Calculated properties

Crystal & Symmetry & Case & Theory & Remark & E_f [eV] \\
\hline
AgGaAl5 & P4/mmm & neutral Ga vacancy, 28-atom cell, from the pure elements & LAK & doubtful: it includes the strain energy of another functional's geometry & 0.79 \\
rhombohedral Y₃N₂ & R3̄m & neutral interstitial nitrogen, 35-site supercell, μ_N at the N-rich limit & r2SCAN+SOC & - & -3.38 \\
rhombohedral In₇NAs₆ & R3m & neutral missing indium atom (site 2 of 7), relative to the pure elements, supercell of 42 atoms & DFT-LDA & doubtful: it includes the strain energy of another functional's geometry & 2.57 \\
monoclinic Rb₂ThCl₂I₄ & C2/m & neutral missing rubidium atom, relative to the pure elements, supercell of 36 atoms & HSE & doubtful: it includes the strain energy of another functional's geometry & 4.80 \\
Ag2HgI4 & I-4 & neutral Ag vacancy (site 1 of 2), 35-atom cell, from the pure elements & r2SCAN+D3(BJ) & doubtful: it includes the strain energy of another functional's geometry & 1.03 \\
orthorhombic W₂RuCuAl₄ & Pmm2 & neutral missing copper atom, relative to the pure elements, supercell of 32 atoms & HSE & doubtful: it includes the strain energy of another functional's geometry & 1.32 \\
monoclinic Fr₂AlSb₂ & C2/c & neutral antisite aluminum on the antimony sublattice, relative to the pure elements, supercell of 30 atoms & r2SCAN+D3(BJ)-ATM & doubtful: it includes the strain energy of another functional's geometry & 0.77 \\
HfTi2N3 & P4/nmm & neutral Ti-on-Hf antisite, 48-atom cell, from the pure elements & r²SCAN & doubtful & -0.23 \\
trigonal MgBeZnTe₃ & P3m1 & neutral antisite beryllium on the zinc sublattice, relative to the pure elements, supercell of 24 atoms & PET-OMAD-S+D3(BJ) (machine-learned potential) & - & 0.12 \\
orthorhombic Au₅Ag₃In₆Sn₂ & Pmm2 & neutral antisite tin on the indium sublattice (site 1 of 4), relative to the pure elements, supercell of 32 atoms & PET-OMAD-S (machine-learned potential) & - & -0.04 \\
tetragonal ZnGa₃Al₁₂ & P4/mmm & neutral antisite aluminum on the gallium sublattice (site 1 of 2), relative to the pure elements, supercell of 32 atoms & SevenNet-0 (machine-learned potential) & - & -0.12 \\
orthorhombic InGa₃P₂As₂ & Pmm2 & neutral interstitial hydrogen atom, relative to the pure elements, supercell of 32 atoms & HSE & doubtful: it includes the strain energy of another functional's geometry & 2.13 \\
tetragonal Ca₄Ni₃Bi₈ & P4̄m2 & neutral missing nickel atom (site 3 of 3), relative to the pure elements, supercell of 30 atoms & BEEF-vdW & doubtful: it includes the strain energy of another functional's geometry & 0.32 \\
tetragonal Mg₈LaZn₄ & I4/mmm & neutral missing magnesium atom (12-fold site), relative to the pure elements, supercell of 52 atoms & HSE & doubtful: it includes the strain energy of another functional's geometry & 1.33 \\
tetragonal ZrTa₄C₅ & I4/mmm & neutral missing tantalum atom (site 1 of 2), relative to the pure elements, supercell of 50 atoms & r2SCAN+SOC & - & 4.20 \\
trigonal Sr₂Cu₃Al₆ & P31m & neutral missing copper atom, relative to the pure elements, supercell of 33 atoms & HSE & doubtful: it includes the strain energy of another functional's geometry & 0.90 \\
orthorhombic Pd₅Cu₂Sb & Fmmm & neutral missing palladium atom (site 1 of 3), relative to the pure elements, supercell of 32 atoms & r²SCAN & - & 0.80 \\
ikunolite (Bi₄S₃) & - & neutral interstitial bismuth, 28-site supercell, μ_Bi at the Bi-rich limit & DFT-LDA & doubtful: it includes the strain energy of another functional's geometry & 1.36 \\
monoclinic Zr₆AlC₄ & P2₁/m & neutral missing aluminum atom, relative to the pure elements, supercell of 44 atoms & MACE-MPA-0 (machine-learned potential) & - & 1.53 \\
TiIrPt2 & P4/mmm & neutral Ir vacancy, 32-atom cell, from the pure elements & GGA-PBEsol & - & 1.81 \\
monoclinic Ba₂ThCu₂Se₅ & C2/m & neutral antisite copper on the selenium sublattice (site 1 of 3), relative to the pure elements, supercell of 30 atoms & PET-OMat-S (machine-learned potential) & - & 3.56 \\
tetragonal YMnPt₆ & P4/mmm & neutral missing platinum atom (next to 2 Mn, 8 Pt and 2 Y), relative to the pure elements, supercell of 32 atoms & r²SCAN & doubtful: it includes the strain energy of another functional's geometry & 1.44 \\
LiCuAl2Se4 & I-42m & neutral Cu vacancy, 32-atom cell, from the pure elements & PET-OMat-S (machine-learned potential) & - & 0.43 \\
trigonal BaGaGeH & P3m1 & neutral missing gallium atom, relative to the pure elements, supercell of 36 atoms & HSE & doubtful: it includes the strain energy of another functional's geometry & 3.31 \\